First-principles data

crystal; symmetry; system; functional; lowest optical phonon at the zone centre (negative if imaginary) [cm⁻¹]
PTaO4; Cmmm, #65; uniaxial ε_[010] = +3%, ε_⊥ = 0; PET-OMAD-S (machine-learned potential); 166.0
carbon; -; nanosheet, uniaxial strain of +1% in the sheet plane, transverse to the shortest primitive vector, no Poisson relaxation; PW91; 815.2